compound  space group  functional  remark  result
ordered Hg0.5Zn0.5Te  #156  optB88-vdW  doubtful: it includes the strain energy of another functional's geometry  formation energy -0.24 eV per atom
Ni6MgAlC2  #123  AM05  -  volume 10.5 Å³ per atom